Calculated properties

GaAl3N3As in #156 was studied in r²SCAN (remark: doubtful: the k-mesh, or the interpolation on it, may be too coarse), where its lattice constant c equals 11.09 Å.

BN in Fmm2 (+6.75% shear strain between [001] and [100]) was studied in HSE06+BSE, where its binding energy of the lowest direct exciton equals 0.769 eV, its energy of the lowest bright exciton equals 5.033 eV and its refractive index at 589 nm with excitons equals 2.200. In the lab, unstrained BN (hexagonal, P63/mmc) shows an exciton binding energy of 130 meV. In the lab, unstrained BN (phase not stated) shows a refractive index of 2.117 (at 589 nm, 4-coordinate polymorph).

Within HSE06, Rb2HfCl4Br2 in #139 is found to have a lattice constant a of 7.439 Å, a lattice constant c of 10.66 Å, a density of 3.664 g/cm³, a mean distance to the nearest neighbour of 2.770 Å and a mean distance from Rb to its 12 nearest neighbours of 3.740 Å.

Within HSE06, ordered AgCl0.75Br0.25 in #121 is found to have a computed band gap of 2.64 eV.

Ag2CuSn in Imm2 was studied in r²SCAN, where its density of states within about 0.2 eV of the Fermi level equals 0.242 states/eV per atom, its mean Fermi velocity equals 9.681 10⁵ m/s, its Drude plasma energy (mean over directions) equals 6.675 eV and its resistivity times mean free path, ρλ (mean over directions) equals 12.73 10⁻¹⁶ Ω m².

Within PET-OMAD-S (machine-learned potential), MgScCu3Ag in R3m is found to have a formation energy of -0.19 eV per atom.

Within PBEsol, La2Se2HF in P-6m2 is found to have an elastic constant C33 of 119.6 GPa, an elastic constant C44 of 51.20 GPa, a Poisson's ratio (Hill average) of 0.252, a longitudinal speed of sound in a polycrystal of 4.823 km/s, a transverse speed of sound in a polycrystal of 2.776 km/s and an elastic Debye temperature of 339.6 K.

Within HISS+SOC, Tl2Ga2S3Te in #156 is found to have a computed band gap of 0.89 eV.

Within PBEsol, CuScS2 in #122 ([001]–[110] shear strain: +3.38%) is found to have an energy relative to the unstrained cell of 1.111 meV/atom and a shear stress of 0.523 GPa.

ZrAgGa2 in #123 was studied in r²SCAN (remark: without LO-TO splitting), where its highest zone-center phonon equals 222 cm⁻¹.

Ba4PoTe3 in #221 was studied in TASK, where its computed smallest direct gap equals 3.007 eV.

TaWMoN3 in R3 was studied in r²SCAN, where its resistivity from phonons at 300 K (in the basal plane) equals 36.39 μΩ cm, its resistivity from phonons at 300 K (along c) equals 29.86 μΩ cm, its electron-phonon coupling constant λ equals 1.245 and its electrons' mean free path at 300 K equals 2.330 nm.

Within revTPSS, barium aluminum sulfide in #97 (remark: doubtful) is found to have a hole mass (harmonic mean over directions) of 1.796 m_e.

Within HSE06, CaAuZn2Sn in I4mm is found to have a lowest optical phonon at the zone centre (negative if imaginary) of 55.28 cm⁻¹.

Ta2V in P4/nmm was studied in r²SCAN, where its density of states within about 0.4 eV of the Fermi level equals 1.360 states/eV per atom.

Within PBEsol, CaCo2O6 in #162 is found to have a density of states within about 0.2 eV of the Fermi level of 0.550 states/eV per atom, a spin polarisation near the Fermi level of -93.78 % and a largest spin moment on one atom of 1.118 μB.